Within DFT-r2SCAN, RbCaAs (rubidium calcium arsenide) [P4/nmm] is found to have a formation energy of the most stable exchange antisite pair of 2.53 eV. Within r2SCAN+rVV10, Ca3CuAg [P21/m] is found to have a ρ of 3.53 g/cm³, an E_compound − E_competing phases of 13 meV per atom, a cohesive energy Ec of 2.94 eV per atom and a DOS at EF of 0.62 per eV per atom. Within DFT-r2SCAN, a (101)-oriented surface of Gd2Al3Si4 (gadolinium aluminum silicide) [Cmce] (remark: on (101), next to Al, Gd and Si) is found to have a r2SCAN final-state (FS) energy of H2 split into neighbouring adsorbates of -0.75 eV. S3 Sc6 Se2 [C2/m] was studied in r2SCAN+rVV10, where its elongation of the Wulff polyhedron equals 1.01, its flatness of the Wulff construction equals 1.005, its Wulff-averaged surface energy equals 0.79 J m⁻² and its E_form (5 nm NP) equals -1.687 eV per atom. CsTlO2 (cesium thallium oxide) [R-3m] was studied in DFT-r2SCAN, where its splitting between the spin-up and spin-down conduction band minima equals 0.00 eV, its vertical energy gap from the conduction band edge to the next band up equals 3.67 eV, its closest approach in energy of the top valence band to the next lower band around the VBM equals 0.00 eV, its smallest principal effective mass of holes equals 1.50 m_e, its largest principal effective mass of holes equals 2.13 m_e and its depth of the highest opposite-spin valence state below the valence band maximum equals 0.00 eV. Within DFT-r2SCAN, intermetallic SrIr2Ga3 [Cmcm] is found to have a ρ of 10.04 g/cm³, an E_compound − E_competing phases of -11 meV per atom, a cohesive energy Ec of 4.74 eV per atom and a DOS at EF of 0.35 per eV per atom. carbon subsulfide [Cmce] was studied in r2SCAN+rVV10, where its ρ equals 1.62 g/cm³, its E_compound − E_competing phases equals 661 meV per atom and its cohesive energy Ec equals 5.20 eV per atom. YMoO3 (yttrium molybdenum oxide) [Pnma] (gap: HSE06, wavelength: 589, thickness: 500) was studied in r2SCAN+U, where its computed EP at the smallest direct gap equals 0.16 eV. Mg2MoO4 [Pbca] was studied in r2SCAN+U, where its formation energy from the elements equals -2.53 eV per atom. The (100) surface of Zn3TeSe2 [Imm2] was studied in r2SCAN+rVV10, where its surface energy equals 0.49 J m⁻². Within r2SCANh, La17Bi6InO36 (lanthanum bismuth indium oxide) [P1] is found to have a V/N of 17.9 Å³ per atom. Within r2SCANh, La5AgS8 (lanthanum silver sulfide) [I-4] is found to have a formation energy from the elements of -2.30 eV per atom. Ca1 Gd1 O12 P3 Th1 [P1] was studied in DFT-r2SCAN (remark: the magnetic order is undecided), where its net magnetization equals 0.39 μB per atom. a (011)-oriented As2 Sc5 Se1 surface [Pnma] was studied in DFT-r2SCAN (remark: on (011), next to Sc), where its kinetic barrier to dissociation of surface-bound H2 with the r2SCAN meta-GGA equals 0.01 eV, its r2SCAN final-state (FS) energy of H2 split into neighbouring adsorbates equals -1.57 eV and its H2 dissociation TS energy (r2SCAN) equals -0.26 eV. Within the study of a defect (r2SCAN, against HSE06's band edges), interstitial H in β-ZnP2 [P21/c] is found to have a mid-gap defect formation energy in the most favourable chemical-potential limit of 1.75 eV. Zn2V4O9 [C2/c] was studied in r2SCAN+U+rVV10 (remark: the magnetic order is undecided), where its net magnetization equals 0.00 μB per atom.